First-principles data

RPBE run on Zr2Hf4Se7S5, 2D sheet finished: electron affinity χ = 5.0 eV
RPBE run on SrH2, (111) surface slab, ~10 Å thick, outermost H replaced by Cl finished: electron affinity χ = 4.1 eV
RPBE run on CsKH2F4 (space group I422) finished: mean atomic volume = 18 Å³ per atom
rev-vdW-DF2 run on LiAlSi (space group P4/nmm), (001) surface, 19.9 Å film (remark: doubtful: it includes the strain energy of another functional's geometry) finished: surface energy γ = 0.6 J/m2
PBE run on TiNbCo2 (space group P4/mmm) finished: electronic density of states near the Fermi level (within about 0.4 eV) = 1.112 states/eV per atom, degree of spin polarisation around EF = 21.34 %, maximum spin magnetic moment on a single atom = 1.149 μ_B
PBE run on vacancy-ordered double perovskite SnRb2Br6, tellurium-for-bromine substitution, Te doping level: 16.7% finished: average nearest-neighbor distance at the doped site = 2.797 Å, ΔV_atom/V_atom = 0.562 %
rev-vdW-DF2 run on 2H-SnS2 (space group P-3m1), 2D sheet, 3-layer slab finished: computed direct band gap = 1.665 eV [experiment: bulk SnS2 (CdI2 type (C6), P-3m1): smallest direct gap 2.88 eV (direct transition, optical absorption)]
LAK run on TiHf3CN3 (space group R3m) (remark: doubtful: it includes the strain energy of another functional's geometry) finished: E_f = -1.6 eV per atom